DFT results

compound & space group & theory & remark & first bright exciton energy EX [eV] \\
\hline
SiGeC4N8 & P-43m & G0W0+BSE & doubtful: the step to a band edge, which was taken from another method's bands, may not hold here & 5.114 \\